Crystal & System & Functional & Remark & Spin-spin contribution to the zero-field splitting D [MHz] & Absolute value of the rhombic ZFS parameter E (spin-spin part) [MHz] \\
\hline
4H-silicon carbide & (Be_Si–Mg_Si) defect complex, 4H polytype, charge 0, spin 1, on the hexagonal site of Si and the hexagonal site of Si, about C1 symmetry & PBEsol on HSE06 geometries & such values missed their lab check; may be spin-contaminated; not corrected for spin contamination; values under 150 MHz may be the supercell's & 1326 & 106 \\
diamond (carbon) & In_C center, charge +1, spin 1, about C3v symmetry & r2SCAN on HSE06 geometries & such values missed their lab check; not corrected for spin contamination & 1572 & 0.00 \\